Computed values

crystal & system & theory & remark & passivation reaction energy (negative if exothermic) exchanging atoms with N2 molecules and graphite (Fermi level at mid-gap of 4H-SiC) [eV] \\
\hline
a Si vacancy with 4 N in place of 4 C beside it near the interface of SiO2 on the polar faces of 4H-SiC & 3.2 Å into the 4H-SiC from interface 1, the Si face, (0001), of 4H-SiC against SiO2 & DFT-r2SCAN & one site in one model; not checked against measurements & -12.57 \\